ordered In$_{0.25}$Ga$_{0.25}$Al$_{0.5}$Sb [P$\bar{4}$2m, no. 111], Ge on the In site, 1 in 6; SevenNet-0 (machine-learned potential); substitution energy E$_{sub}$: 0.3 eV
ordered CuBS$_{1.5}$Se$_{0.5}$ [C2, no. 5], Pd on the Cu site, 1 in 8; MACE-MPA-0+D3(BJ) (machine-learned potential); substitution energy E$_{sub}$: 0.5 eV
Cu2AlBSe4 [I-4], Pb substituting for B, 1 in 4; GAM; substitution energy E$_{sub}$: 0.4 eV
Mg$_3$Nb$_6$O$_{11}$ [P$\bar{3}$m1, no. 164], Ta on the Nb site, 1 in 12; PBEsol; substitution energy E$_{sub}$: 0.0 eV
CdCN$_2$ (cadmium cyanamide) [R$\bar{3}$m, no. 166], Hf on the Cd site, 1 in 8; PBEsol; substitution energy E$_{sub}$: -1.5 eV
hexagonal close-packed nickel, substitutional Zn atom, 1 in 36; r2SCAN+rVV10 (remark: doubtful: it includes the strain energy of another functional's geometry); substitution energy E$_{sub}$: -0.4 eV
1T-titanium disulfide, Y on the Ti site, 1 in 9; LDA (remark: doubtful: it includes the strain energy of another functional's geometry); substitution energy E$_{sub}$: 0.0 eV
Cd3HgTe4 [Amm2], As substituting for Te (next to 4 Cd), 1 in 16; LDA (remark: doubtful: it includes the strain energy of another functional's geometry); substitution energy E$_{sub}$: 1.2 eV